DFT results

DFT (PBEsol) gives GeCSi<sub>10</sub> (Cm) (remark: doubtful: the gap is so narrow that the bands may be inverted) an electron effective mass of 0.30 m_e.
r2SCAN+D3(BJ) gives PtCs2Cl3Br3 (R3m, rhombohedral) an electron effective mass of 0.88 m_e.
DFT-LDA predicts that a two-dimensional structure of MnSb<sub>2</sub>F<sub>12</sub> (P-1) (2 layers) has an electron effective mass of 0.73 m_e.
PBE+D4 gives BiSbSe<sub>2</sub>I<sub>2</sub> (P2<sub>1</sub>/m) an electron effective mass of 0.28 m_e.
PBE+D3(BJ) gives LuAlO<sub>3</sub> (R3c) an electron effective mass of 0.37 m_e.
DFT (PBE) gives ZnHfO2F2 (Cm) an electron effective mass of 0.51 m_e.
DFT (PBEsol) predicts that ZrSiN<sub>2</sub>O (Cc) has an electron effective mass of 2.19 m_e.
r2SCAN meta-GGA predicts that ordered ScAl<sub>0.5</sub>In<sub>0.5</sub>O<sub>3</sub> (R3) has an electron effective mass of 0.50 m_e.
vdW-DF-C09 gives SnTiGe4O12 (C2, monoclinic) an electron effective mass of 0.45 m_e.
rev-vdW-DF2 predicts that a two-dimensional structure of ordered Sn<sub>0.5</sub>Ge<sub>0.5</sub>S<sub>0.5</sub>Se<sub>1.5</sub> (Pm) (1 layer) (remark: doubtful: the gap is so narrow that the bands may be inverted) has an electron effective mass of 0.37 m_e.
DFT (PBEsol) predicts that ordered Mg<sub>0.5</sub>Zn<sub>0.5</sub>Al<sub>2</sub>O<sub>4</sub> (F-43m) has an electron effective mass of 0.36 m_e.
DFT (PBE) predicts that SnGe2N4 (P21/m) has an electron effective mass of 0.17 m_e.
PBE+D3(BJ) predicts that a two-dimensional structure of beta-ZrNCl (2 layers) has an electron effective mass of 0.57 m_e.
PBE+D3(BJ) predicts that bulk Janus 3R-MoSSe has an electron effective mass of 0.59 m_e.
PBE+D3(BJ) gives Zn<sub>2</sub>PI (R3m) an electron effective mass of 0.16 m_e.
DFT (PBE) gives a sheet of Mo2S2SeTe (Pm) (2 layers) (remark: doubtful) an electron effective mass of 0.64 m_e.
DFT (PBE) gives SrCaBrCl3 (R3m) an electron effective mass of 0.37 m_e.
DFT (PBE) predicts that a two-dimensional structure of Hf<sub>2</sub>TiSnS<sub>8</sub> has an electron effective mass of 0.37 m_e.
DFT (PBEsol) gives MgCo<sub>2</sub>S<sub>4</sub> (Fd-3m) an electron effective mass of 0.62 m_e.
DFT (PBE) predicts that CsRbCu2Hf2N4 (I-42m) (remark: doubtful: the gap is so narrow that the bands may be inverted) has an electron effective mass of 0.30 m_e.
r2SCAN+D3(BJ) gives Hg<sub>2</sub>SO<sub>4</sub> (P2/c) an electron effective mass of 0.38 m_e.
DFT (PBEsol) gives WSSe (P-3m1) an electron effective mass of 0.49 m_e.
r2SCAN+D3(BJ) predicts that Sn<sub>3</sub>S<sub>2</sub>Se<sub>4</sub> (C2/m) has an electron effective mass of 0.36 m_e.
MS2 gives Al<sub>3</sub>As<sub>2</sub>P (I-4m2) (remark: doubtful) an electron effective mass of 0.33 m_e.
r2SCAN meta-GGA predicts that Na4SiGeS5O (Cm) has an electron effective mass of 0.58 m_e.
DFT-LDA gives BiAsSe<sub>2</sub>Te (R3m) an electron effective mass of 0.11 m_e.
PBE+D3(BJ) gives FeOCl-type ZrNBr (remark: doubtful) an electron effective mass of 0.47 m_e.
DFT (PBE) predicts that Al2TaNbO8 (Cm) has an electron effective mass of 1.55 m_e.
GLLB-SC predicts that As<sub>2</sub>Se<sub>3</sub> (C2/m) has an electron effective mass of 0.22 m_e. Measurements on As2Se3 (phase not stated) find an electron mass of 0.36 m_e.
DFT-LDA predicts that Rb<sub>3</sub>Ge<sub>3</sub>Br<sub>2</sub>ClI<sub>6</sub> (Cm) has an electron effective mass of 0.10 m_e.
DFT-LDA gives a two-dimensional structure of PbBr<sub>2</sub> (Pnma) (2 layers) an electron effective mass of 0.29 m_e.
PBE+D3(BJ) predicts that a two-dimensional structure of ordered WS<sub>1.5</sub>Se<sub>0.5</sub> (P2/m) (1 layer) (remark: doubtful) has an electron effective mass of 0.42 m_e.